Calculated properties

RPBE predicts that a (001)-oriented surface of Mn1 Rh2 Sb1 Zn1 [P4/nmm, No. 129] has an O adsorption energy (RPBE) of 0.95 eV, a *CO adsorption energy ΔE from RPBE of -0.68 eV and an O adsorption energy minus CO adsorption energy (RPBE) of 1.64 eV. DFT (r2SCAN) predicts that perovskite CaRhO$_{3}$ has a formation energy of -1.88 eV/atom.